DFT results

With HSE06 hybrid DFT, we obtain for a Zr-for-Cu substitution in delafossite CuInO2 (No. 166) (1 in 13) a calculated largest spacing between adjacent energy levels near the Fermi level of 1.055 eV and a calculated HOMO-LUMO energy gap ΔE_HL of 0.000 eV.
With HISS, we obtain for a vanadium-for-Sn substitution in Ag2SnSe3 (No. 8) (1 in 6) a calculated largest spacing between adjacent energy levels near the Fermi level of 1.485 eV, a calculated HOMO-LUMO energy gap ΔE_HL of 1.485 eV, a total magnetization of the cell of 1 μB and a maximum spin magnetic moment on a single atom of 1.290 μB. In the lab, undoped Ag2SnSe3 (phase not stated) shows a band gap of 0.81 eV (293 K, photoelectric gap, photoconductivity).